Computed values

V_O near the a-HfO₂/1L-WS₂ interface, HfO₂ (amorphous), 3.2 Å in from interface 1, site with hafnium coordination 3, μ_e at the valence band top of WS₂ (monolayer), energy referred to O₂ molecules / HSE06+D3(BJ) (remark: one site in one model; not checked against measurements) / formation energy of the +1 charge state: 3.77 eV / formation energy of the 0 charge state: 6.41 eV
intact N₂ molecule in the interstitial space of amorphous In–Ga–Zn oxide (In/Ga/Zn = 5/1/6), cavity-adjacent site, molecular η¹-N₂ when q = 0, terminal N not metal-coordinated, bound N at r(Zn–N) = 2.46 Å, E_C − E_F = 0, relative to N₂(g) / HSE06 (remark: a learned potential made the glass; not checked against measurements; without dispersion; one site in one model; includes a lasting rearrangement of the glass) / energy required to form the defect in charge state 0: 1.47 eV